Calculations on La2SbSe(10-14) (space group R-3m, #166) with DFT (r2SCAN) yield a surface energy γ of 0.55 J/m^2.
Calculations on Sr2NiN2 (space group I4/mmm, #139) with r2SCAN+rVV10 (remark: the magnetic order is undecided) yield a maximum atomic magnetic moment μ_max of 1.06 Bohr magnetons and a saturation magnetic polarisation Js of 0.00 T.